Simulation summary

Crystal; Theory; Remark; Reaction energy (each species adsorbed separately) [eV]
the reaction HCN* → CN* + H* on Ir(100); rev-vdW-DF2; not checked against measurements; 0.00